We ran DFT-PBE on α-plumbous fluoride (#62) ((010) biaxial strain, ε = +1%) (remark: doubtful) and found that its harmonic average of the effective mass of holes over crystal directions is 1.644 mₑ.
When kochkarite (PbBi4Te7) (P-3m1) (+0.75% biaxial strain in the (0001) plane) is calculated with PBE+D3(BJ) (remark: doubtful: the gap is so narrow that the bands may be inverted), the harmonic average of the effective mass of holes over crystal directions is 0.070 mₑ.